DFT results

Calculations on hexagonal VZrP in P6̄2m (with the lattice vectors of ZrMoP) with AM05 yield a calculated E_gap of 0.0 eV.

In experiments on unstrained BeSe (adamantine, F-43m), the band gap is 4.3 eV (300 K). Calculations on zinc-blende BeSe in F-43m (+3% biaxial strain in the (001) plane, other dimensions held) with DD-r²SCANH yield a calculated E_gap of 3.9 eV.

Calculations on orthorhombic Al₂Zn₂O₅ in Ima2 with DFT-HSE06 yield a calculated E_gap of 4.0 eV.

Calculations on NiCuTe in F-43m (-3% biaxial strain in the (001) plane, other dimensions held) with HISS+SOC yield a calculated E_gap of 0.0 eV.

Calculations on monoclinic La₄Te₃SeS₃ in C2 with DFT-PBEsol yield a calculated E_gap of 1.6 eV.

With BLYP, we obtain for trigonal RuLiF₆ in P312 a calculated E_gap of 1.0 eV.

Calculations on Sr2YFeO6 in Fm-3m with DFT-r2SCAN (remark: not the ground state; doubtful: two programs disagree under PBEsol) yield a calculated E_gap of 0.8 eV.

In the lab, GaInO3 (β-Ga2O3 type, C2/m) shows a band gap of 3.3 eV (approximate). With mTASK, we obtain for orthorhombic GaInO₃ in Pcca a calculated E_gap of 3.0 eV.

Calculations on cubic IrSrRbH₆ in F4̄3m (with the lattice vectors of CsSrIrH₆) with DFT-HSE06 yield a calculated E_gap of 4.4 eV.

Calculations on trigonal AgCuAu in P3m1 with DFT-PBEsol yield a calculated E_gap of 0.0 eV.

With TASK, we obtain for trigonal Cd₃PbS₂Te₂ in P3m1 (with the lattice vectors of HgCd₃S₂Te₂) a calculated E_gap of 1.6 eV.

With DFT-HSE06, we obtain for In4AlSbP4 in Imm2 a calculated E_gap of 1.2 eV.

Calculations on V2NiPt2Pd in Pmm2 with DFT-r2SCAN yield a calculated E_gap of 0.0 eV.

With RS-DDH, we obtain for rhombohedral CaSb₂S₄ in R3̄m a calculated E_gap of 1.4 eV.

With WC, we obtain for orthorhombic InAgPdCo in Pmmm a calculated E_gap of 0.0 eV.

Experiment gives unstrained Gd2O3 (Ia-3) a band gap of 5.3 eV (approximate). Calculations on hexagonal Gd₂O₃ in P3̄m1 (sheared by +2.25% between the [11̄00] and [0001] axes) with PBEsol+SOC yield a calculated E_gap of 2.9 eV.

Calculations on NbIrCo2 in P4/mmm (+0.8% biaxial strain in the (110) plane) with DFT (LDA) yield a calculated E_gap of 0.0 eV.

With r²SCAN+D3(BJ)-ATM, we obtain for tetragonal Zr₂HfSiO₈ in P4̄2m a calculated E_gap of 4.3 eV.

Calculations on tetragonal Na₂BrF in P4/mmm with SCAN+rVV10 yield a calculated E_gap of 5.3 eV.

With PBEsol+SOC, we obtain for trigonal GaNaSe₂ in P3̄m1 (with the lattice vectors of NaAlSe₂) a calculated E_gap of 0.8 eV.

With r²SCANh, we obtain for Mg2Mn2SeTe3 in P-4m2 (on the lattice of Mg2Zn2SeTe3) a calculated E_gap of 1.9 eV.

Calculations on rhombohedral Hg₇Se₅Te₂ in R3̄m with optB88-vdW yield a calculated E_gap of 0.0 eV.

In the lab, unstrained W (Im-3m) shows a band gap of 0 eV (a metal, no gap). With WC, we obtain for body-centered cubic W (uniaxial [110] strain of +2.25%) a calculated E_gap of 0.0 eV.

Calculations on hexagonal Ti₂Si in P6̄2m with DFT-HSE06 yield a calculated E_gap of 0.0 eV.